Simulation summary

When the reaction Rh(Me-amd)(CO)2* → Rh(CH3NC(CH3)NCH2)(CO)2* + H* on Rh(111) precovered with 1.9 Me-amd per nm² (1.57 nm² cell, Me-amd: N,N'-dimethylacetamidinate) is calculated with harmonic transition-state theory on RPBE//rev-vdW-DF2 (remark: may be too fast, as any rise to the separated fragments isn't counted), the log10 of the forward rate constant in s⁻¹ (200 °C) is -0.1, the log10 of the forward rate constant in s⁻¹ (300 °C) is 1.9, the log10 of the forward rate constant in s⁻¹ (400 °C) is 3.3 and the log10 of the reaction probability per collision from the gas (300 °C, if the layer doesn't block it) is -18.5.